Calculated properties

Crystal; Space group; Method; Volume [Å³/atom]
NiAuIn2; P-3m1; PET-OMat-S (machine-learned potential); 20.4
Cu3TaSSe3; R3m; PBEsol; 21.5
FrK2H3; P-3m1; HSE06; 26.5
TaRh2; Cmmm; PET-OMat-S (machine-learned potential); 15.2